DFT results

r2SCAN+rVV10 predicts that SiCl4(ads) on β-Si3N4(10-10), surface termination 4.5 NH2/nm² + 4.5 NH/nm² (0.76 intact molecules per nm²) has a d_min(Si_ads-N_surf) of 1.93 Å and a largest Δr(Si–Cl) upon adsorption of 0.253 Å. ωB97M-V//ωB97X-D3(BJ) gives anion dissociation (SiFBr2⁻ → SiBr2 + F⁻, gas phase) (remark: not checked against measurements) a ΔE_diss(0 K) of 4.25 eV. LAK on r2SCAN geometries gives an In atom (bonded to 5 O; 3.82 Å from the defect) at an O vacancy (charge 0; the missing O was bonded to 4 In; nearest metals In at 1.7 Å, In at 1.9 Å, In at 2.4 Å, In at 2.7 Å and In at 3.5 Å) in amorphous oxide with a metal composition of In:Ga:Zn = 4:1:1 (remark: such values missed their lab check, which had only other elements; a learned potential made the glass) a ¹¹⁵In quadrupolar coupling constant C_Q of -118 MHz. DFT (r2SCAN) predicts that an unsupported nanowire of diameter 0.46 nm with its axis along [10-10], made of TaN in P-6m2 (Ta4N4 per period, 8 atoms in total) has a fraction of bulk bonds broken in the ideal cut (bond cutoff 2.67 Å) of 50 % and a ratio of undercoordinated to total atoms N_uc/N_tot for the ideal bulk truncation of 100 %. DFT (LDA) gives anatase-phase TiO2 with 1 Ti replaced by In and 1 O replaced by Cl in a cell of 8 formula units (most stable ordering identified (P1), optimized at zero stress, undistorted anatase axes labeled so that a ≤ b, single-domain state at 0 K and fixed strain) (remark: the same calculation in r2SCAN+rVV10 missed its lab check; functionals give different forms of the anatase cell; functionals disagree on how polar it is; the cell is polar, so this may be a frozen ferroelectric's response; one mode may be slightly unstable) a lowest principal static dielectric constant of 24.4, an intermediate principal static dielectric constant of 56.6 and a static relative permittivity ε_r (maximum principal value) of 60.8. optB88-vdW//rev-vdW-DF2 predicts that dissociation of adsorbed C2H4 into CH2CH* and H* on Al-terminated Al3Ti(110) (remark: not checked against measurements) has an energy change of the surface reaction, each species adsorbed on its own of 0.17 eV. r2SCAN+rVV10 gives columnar-ordered Y-substituted wurtzite AlN (Y on 25% of cation sites, filled columns parallel to the c axis) (variable-cell relaxation to zero stress, Al36Y12N48 supercell, single-domain state) (remark: not checked against measurements) a piezoelectric coefficient e33 of 1.81 C/m2, a piezoelectric coefficient e31 of -0.68 C/m2, a piezoelectric coefficient e15 of -0.43 C/m2 and a piezoelectric modulus e31,f of a laterally clamped film of -1.35 C/m2. DFT (r2SCAN) predicts that SiO2 in P3_121 (low-quartz structure, uniaxial strain ⊥ (11-20), laterally clamped) (remark: on a k-mesh that may miss the band edges) has a calculated energy gap E_g at tensile strain ε = 0% of 6.62 eV, a calculated energy gap E_g at tensile strain ε = 1.2% of 6.57 eV, a calculated energy gap E_g at tensile strain ε = 3% of 6.49 eV, a calculated energy gap E_g at tensile strain ε = 6% of 6.32 eV, a calculated energy gap E_g at tensile strain ε = 9% of 6.13 eV and a calculated energy gap E_g at tensile strain ε = 12% of 5.87 eV. HSE06 on r2SCAN geometries gives an O atom (bonded to 1 In and 3 Zn; 2.86 Å from the defect) at an O vacancy (charge 0; the missing O was bonded to 1 In and 3 Zn; nearest metals In at 1.3 Å, Zn at 1.7 Å, Zn at 2.4 Å, Zn at 2.6 Å and Zn at 3.5 Å) in non-crystalline In-Zn oxide of metal composition In:Zn = 1:2 (remark: such values missed their lab check; a learned potential made the glass) a C_Q(¹⁷O) of 2.41 MHz. HSE06 on r2SCAN+rVV10 geometries gives a free-standing (001) film of 8 cation layers cut from polar orthorhombic (Pca21) HfO2 (polar axis c, with 2 H2O taken up on each face and 1 × (H⁺ taken off on the positive face and H⁺ added on the negative face) per 26 Å² cell) (remark: not checked against measurements; sensitive to the arrangement of H; the k-mesh can miss a band edge) an IE (positive polar face) of 6.78 eV, a VBM depth below the vacuum level of the negative polar face of 5.69 eV, a depth of the conduction band minimum below the vacuum level of the positive polar face of 1.76 eV, a depth of the conduction band minimum below the vacuum level of the negative polar face of 0.67 eV and a calculated E_gap (counting any surface states) of 5.02 eV. TASK on r2SCAN geometries gives ZnO in the P63mc structure containing 5.9×10²⁰ zirconium impurities per cubic centimeter on 1.39% of the zinc lattice positions (periodically repeated neutral dopants, lattice constants fixed at the undoped r2SCAN values, no SOC) (remark: not checked against measurements) a calculated energy gap of the pure host crystal of 2.066 eV. rev-vdW-DF2 gives CH2CHCH/Rh(111) an adsorbate net charge from Bader charge analysis of -0.20 e, a ΔΦ_ads at an area of 1.01 nm² per adsorbate of -0.57 eV and a maximum harmonic vibrational wavenumber of the adsorbate of 3076 cm-1. transition-state theory on rev-vdW-DF2//r2SCAN+rVV10 predicts that the reaction O-H* + MoO2Cl2 → O-MoO2Cl* + HCl (first ligand exchange) on amorphous InGaZnO4 with 6.9 OH/nm² (1.16 nm² slab cell) (remark: r2SCAN+rVV10 missed its lab check on barriers; one patch of a glass that a learned potential made; the products lie above the transition state) has a log k (base 10, s⁻¹) referenced to the adsorbed state, T = 100 °C of 5.1, a log k (base 10, s⁻¹) referenced to the adsorbed state, T = 200 °C of 6.7, a log k (base 10, s⁻¹) referenced to the adsorbed state, T = 300 °C of 7.7 and a log k (base 10, s⁻¹) referenced to the adsorbed state, T = 400 °C of 8.5. transition-state theory with Eckart tunneling on PW6B95-D3(BJ)//ωB97X-D3(BJ) predicts that the vapor-phase conversion of TiCl4 to Ti(CH3N(CH3)NH)Cl3 by protonolysis with (CH3)2NNH2 (byproduct HCl) (remark: the same calculation in ωB97M-V missed its lab check on rates) has a log10(k_∞/cm³ molecule⁻¹ s⁻¹) at 100 °C of -16.6, a log10(k_∞/cm³ molecule⁻¹ s⁻¹) at 200 °C of -16.3, a log10(k_∞/cm³ molecule⁻¹ s⁻¹) at 300 °C of -16.0 and a log10(k_∞/cm³ molecule⁻¹ s⁻¹) at 400 °C of -15.8. hybrid DFT (HSE06) predicts that the point defect As_La in A-type La2O3 has a d_min(As–O), q = +2 of 1.68 Å, a displacement of As from the lattice site in charge state +2 of 0.71 Å, a d_min(As–O), q = 0 of 1.81 Å and a displacement of As from the lattice site in charge state 0 of 0.03 Å. DFT (r2SCAN) gives an In atom (bonded to 5 O at 2.10 to 2.22 Å) in amorphous In-Ga-Zn oxide (In:Ga:Zn = 1:2:1) (defect-free, quenched sample 2) (remark: such values missed their lab check, which had only other elements; a learned potential made the glass) a ¹¹⁵In quadrupolar coupling constant C_Q of -189 MHz and an asymmetry η_Q of the quadrupole coupling tensor of 0.52.